TiCuZn [P4mm, no. 99], keeping the TiRhZn lattice / PBEsol+DMFT / largest lasting moment of a d shell in the paramagnet: 0.503 μB / largest instantaneous moment of a d shell: 1.772 μB / mass enhancement of the quasiparticles: 1.447
RuIr3 [Pm-3m] / PBEsol+DMFT / largest lasting moment of a d shell in the paramagnet: 0.124 μB / largest instantaneous moment of a d shell: 1.564 μB / mass enhancement of the quasiparticles: 1.062
MnCoPtAu [Pmmm, no. 47] / PBEsol+DMFT (remark: not the ground state) / largest lasting moment of a d shell in the paramagnet: 3.986 μB / largest instantaneous moment of a d shell: 4.073 μB
V [Pm-3n, no. 223] / PBEsol+DMFT / largest lasting moment of a d shell in the paramagnet: 0.332 μB / largest instantaneous moment of a d shell: 1.952 μB / mass enhancement of the quasiparticles: 1.338